Computed values

| Formula | System | Method | Remark | Log10 of an upper bound on the high-pressure rate constant in s⁻¹ (200 °C) | Log10 of an upper bound on the high-pressure rate constant in s⁻¹ (300 °C) | Log10 of an upper bound on the high-pressure rate constant in s⁻¹ (400 °C) |
|---|---|---|---|---|---|---|
| the gas-phase reaction SeMeEt → SeMe + Et | - | a collision-limit estimate on r²SCAN-D4//PBE0-D3(BJ) | not checked against measurements | -7.0 | -2.5 | 0.7 |
| gas-phase reaction Hf(tBu)4 → Hf(tBu)3 + tBu | - | a collision-limit estimate on ωB97M(2)//PBE0-D3(BJ) | not checked against measurements; the functionals disagree widely | -11.2 | -5.5 | -1.5 |
| gas-phase reaction TaF4(NMe2) → TaF4 + NMe2 | - | a collision-limit estimate on r²SCAN-D4//PBE0-D3(BJ) | not checked against measurements | -18.0 | -11.5 | -6.9 |
| the gas-phase reaction SiH3(NSi2H6) → SiH3 + NSi2H6 | NSi2H6: disilylamido | a collision-limit estimate on r²SCAN-D4//PBE0-D3(BJ) | not checked against measurements | -26.9 | -18.9 | -13.3 |
| gas-phase reaction [MgMe2]2 → 2 MgMe2 | - | a collision-limit estimate on CCSD(T)//PBE0-D3(BJ) | not checked against measurements | 4.6 | 6.7 | 8.1 |
| the gas-phase reaction InCl3(PH3) → InCl3 + PH3 | - | a collision-limit estimate on PBE0-D3(BJ) | not checked against measurements | 9.0 | 10.4 | 11.4 |
| gas-phase reaction SiCl3(NEtMe) → SiCl3 + NEtMe | - | a collision-limit estimate on CCSD(T)//PBE0-D3(BJ) | not checked against measurements | -25.6 | -17.7 | -12.1 |
| gas-phase reaction Ru(PF3)4 → Ru(PF3)3 + PF3 | - | a collision-limit estimate on ωB97M-V//PBE0-D3(BJ) | not checked against measurements; a ground state's spin is unsure | -0.2 | 3.2 | 5.6 |
| gas-phase reaction ZnCl2(NHMe2) → ZnCl2 + HNMe2 | - | a collision-limit estimate on ωB97M(2)//PBE0-D3(BJ) | not checked against measurements | 5.5 | 7.5 | 8.9 |
| gas-phase reaction [SnCl2]2 → 2 SnCl2 | - | a collision-limit estimate on ωB97M(2)//PBE0-D3(BJ) | not checked against measurements | 6.4 | 8.5 | 10.0 |
| gas-phase reaction AlH2(CF3) → AlH2 + CF3 | - | a collision-limit estimate on ωB97M-V//PBE0-D3(BJ) | not checked against measurements | -20.5 | -13.9 | -9.3 |
| gas-phase reaction YCl2(NHMe) → YCl2 + NHMe | - | a collision-limit estimate on PBE0-D3(BJ) | not checked against measurements | -23.1 | -15.8 | -10.7 |
| gas-phase reaction SbH2(NEt2) → SbH2 + NEt2 | - | a collision-limit estimate on CCSD(T)//PBE0-D3(BJ) | not checked against measurements | -3.7 | 0.2 | 2.9 |
| gas-phase reaction SiMe(OMe)3 → Si(OMe)3 + Me | - | a collision-limit estimate on r²SCAN-D4//PBE0-D3(BJ) | not checked against measurements | -23.1 | -15.9 | -10.8 |
| gas-phase reaction [Ca(OMe)2]2 → 2 Ca(OMe)2 | - | a collision-limit estimate on ωB97M(2)//PBE0-D3(BJ) | not checked against measurements | -8.7 | -4.1 | -0.9 |
| gas-phase reaction GeHF3 → GeHF2 + F | - | a collision-limit estimate on ωB97M(2)//PBE0-D3(BJ) | not checked against measurements | -41.2 | -30.9 | -23.7 |